{"compound": "antifluorite diberyllium carbide", "system": "+0.8% equibiaxial strain in (110)", "method": "GW (G0W0@LDA)", "calculated lowest direct bandgap [eV]": 5.247}
{"compound": "orthorhombic Mn4Cu4PAs3", "space_group": "Amm2", "system": "+2% equibiaxial strain in (001)", "method": "PBEsol", "remark": "not the ground state", "cell volume per atom [Å³/atom]": 13.3}
{"compound": "tetragonal ZnPdMg2", "space_group": "P4/mmm", "method": "PBEsol", "formation energy per atom [eV atom⁻¹]": -0.42}
{"compound": "w-boron nitride", "system": "-1% equibiaxial strain in (11-20)", "method": "PET-OMat-S (machine-learned potential)", "energy difference ΔE with respect to the unstrained lattice [meV per atom]": 3.752, "mean in-plane stress σ∥ (positive = tensile) [GPa]": -10.34}